When Cd on Ge's site in diamond-cubic Ge (Fd-3m) (at the measured lattice, charge 0, spin 1, about C3v symmetry, nucleus: Ge with 4 Ge at 2.44 to 2.45 Å, 3.93 Å from the atom with the most spin, mean of 3 alike) is calculated with PBEsol on HSE06 geometries (remark: probably depends on the cell's size; sensitive to the k-mesh; the isotropic part lacks core polarization), the ⁷³Ge isotropic HF parameter a is -1.08 MHz and the anisotropic ⁷³Ge hyperfine coupling constant b (A∥ = a + 2b) is -0.56 MHz.